DFT results

Q: What does r2SCAN give for rhombohedral ordered BeMgSe1.5Te0.5 (R3m, No. 160)?
A: The formation energy from the elements is -0.94 eV per atom.

Q: What does SevenNet-l3i5 (machine-learned potential) give for tetragonal Zr2CN (P4mm, No. 99)?
A: The formation energy from the elements is -1.33 eV per atom.

Q: What does LDA give for ScZn2 (P-62m) (remark: doubtful: it includes the strain energy of another functional's geometry)?
A: The formation energy from the elements is -0.37 eV per atom.

Task: estimate the PET-OMAD-S (machine-learned potential) result for cubic CuSn2 (Fm-3m, No. 225).
Answer: formation energy from the elements -0.01 eV per atom

Q: What does r2SCAN give for tetragonal In2SbBi (I-42d, No. 122)?
A: The formation energy from the elements is -0.16 eV per atom.

Q: What does rMS-RPBEl give for rhombohedral ordered Ga0.6Al0.4P0.4Sb0.6 (R3m, No. 160) (remark: doubtful: it includes the strain energy of another functional's geometry)?
A: The formation energy from the elements is -0.27 eV per atom.

Q: What does PBEsol give for rhombohedral scandium(III) selenide (R-3c, No. 167)?
A: The formation energy from the elements is -1.68 eV per atom.

Task: estimate the MACE-MPA-0 (machine-learned potential) result for cubic K6OSI2 (Fm-3m, No. 225).
Answer: formation energy from the elements -1.29 eV per atom